First-principles data

formula  symmetry  system  method  electron affinity [eV]
SrSiO3 (strontium metasilicate)  Pna21, no. 33  (010) face, 16.9 Å film  r²SCAN+D3(BJ)-ATM  1.1